Computed values

Within r2SCAN meta-GGA, Zr16Co4As17 (space group P-3m1) is found to have a density of 6.92 g/cm³, an energy above competing phases of 52 meV/atom, a cohesive energy of 5.40 eV/atom and a states at Fermi level of 0.26 per eV per atom. Within r2SCAN meta-GGA, monoclinic LiB₃N (space group P2₁/c) is found to have a density of 2.19 g/cm³, an energy above competing phases of 266 meV/atom and a cohesive energy of 5.41 eV/atom.